- trigonal Y2MgPd3 (#164): r²SCAN mean imaginary part of the interband dielectric function from 800 to 2500 nm 35
- tetragonal V4MoIr5 (#123): r²SCAN E_f -0.51 eV atom⁻¹
- orthorhombic ScHfAl2 (#65): r²SCAN modulus of the hafnium nuclear quadrupole coupling e²Qq/h 865 MHz, highest Hf NQR frequency 183 MHz, EFG tensor eigenvalue Vzz for Al -2.52 ×10²¹ V/m², EFG asymmetry parameter η at the Al site 0.10, modulus of the aluminum nuclear quadrupole coupling e²Qq/h 8.94 MHz, highest Al NQR frequency 2.68 MHz
- orthorhombic Mg2Pt5Si (#55): r²SCAN hyperbolic spectral bandwidth Δ(ħω) 0.00 eV, mean imaginary part of the interband dielectric function from 800 to 2500 nm 44
- trigonal NaSnMoF6 (#163): r²SCAN+U net magnetic moment μ 0.33 μ_B/atom
- monoclinic Mg3Rh2Ga7 (#15): r²SCAN rhodium 4d density of states at the Fermi energy per eV per rhodium atom 0.38, gallium 4s density of states at the Fermi energy per eV per gallium atom 0.055, gallium 4p density of states at the Fermi energy per eV per gallium atom 0.29
- tetragonal PtRuO4 (#109): r²SCAN shifted to the HSE06 gap calculated onset–gap separation (E_onset − E_gap) 0.47 eV, direct absorption edge (α = 10 μm⁻¹) 2.08 eV, direct absorption coefficient at 589 nm 11 per μm, η_max of an ideal 0.5 μm thick solar cell (direct transitions only) 17.1 %
- rhombohedral KLu(SeO4)2 (#148): r²SCAN electron effective mass for density of states calculations 0.57 m_0, effective DOS Nc (T = 300 K) 1.1e+19 cm⁻³, spacing of the two lowest CBs 1.29 eV, hole eff. mass 9.0 m_0, valence-band density-of-states effective mass 23 m_0, effective density of states for holes at T = 300 K 2.7e+21 cm⁻³
- orthorhombic VCrCoPt (#47): r²SCAN shortest Cr–Pt bond length 2.64 angstrom, shortest V–Co bond length 2.64 angstrom
- monoclinic RbAm2SbS8 (#8): r²SCAN+rVV10 mean Bader atomic volume of rubidium 25.4 Å³, mean Bader atomic volume of americium 18.5 Å³, mean Bader atomic volume of antimony 25.2 Å³, mean Bader atomic volume of sulfur 27.3 Å³
- tetragonal ordered YTaGe0.5Si0.5 (#99): r²SCAN ε2 at 0.5 eV excluding the intraband (Drude) term 24, ε2 at 0.75 eV excluding the intraband (Drude) term 21, ε2 at 1 eV excluding the intraband (Drude) term 17, ε2 at 1.25 eV excluding the intraband (Drude) term 16, ε2 at 1.5 eV excluding the intraband (Drude) term 17, ε2 at 2 eV excluding the intraband (Drude) term 18
- RhPdPt2 (P4/mmm): r²SCAN N(EF) 1.35 per eV per atom